HSE gives trigonal V4MoSi3C8 in P3m1, no. 156 a computed bandgap energy of 0.00 eV. GGA-PBEsol gives Ba3As2S8 in P-3m1 (remark: doubtful) an orientationally averaged electronic relative permittivity εr,∞ of 6.095 and a n_avg (long-wavelength limit, mean over directions) of 2.469. HISS gives cubic Ba2IrO6 in Fm-3m, no. 225 (+3% biaxial strain parallel to (110)) (remark: doubtful: the cell isn't fully relaxed) a computed bandgap energy of 0.00 eV. MACE-MPA-0 (machine-learned potential) gives orthorhombic LaLuO3 in Imma, no. 74 a formation energy from the elements of -3.70 eV per atom. HSE gives MnP-type MoAs in Pnma (-0.75% uniaxial strain along [010]) a computed bandgap energy of 0.00 eV. r²SCAN gives tetragonal YPd5Se in P4/mmm, no. 123 (uniaxial [001] strain of -1.5%) a volume per atom of 17.3 Å^3/atom. GGA-PBEsol gives tetragonal K2BaPtO4 in I-4m2, no. 119 (remark: doubtful: a missing or small moment may come from starting with too little spin, or none) a D(E) averaged from about 0.2 eV below to about 0.2 eV above EF of 1.373 states/eV per atom. GGA-PBEsol predicts that orthorhombic Ta3NbW2Cu2 in Pmm2, no. 25 has a volume per atom of 15.7 Å^3/atom. vdW-DF-cx predicts that orthorhombic BaRuN3 in Cmcm, no. 63 has a D(E) averaged from about 0.2 eV below to about 0.2 eV above EF of 0.341 states/eV per atom and a relative energy E_rel (reference: Pmc21 structure) of -87.33 meV per atom. MACE-MPA-0 (machine-learned potential) gives rhombohedral PbZn4SSe4 in R3m, no. 160 a volume per atom of 20.6 Å^3/atom. GGA-PBEsol predicts that FeCo3B4 in Pm (-2.25% uniaxial strain along [010]) has a volume per atom of 7.5 Å^3/atom. mBEEF gives orthorhombic MnPt5 in Cmmm, no. 65 a magnetization M of 0.80 μB/atom.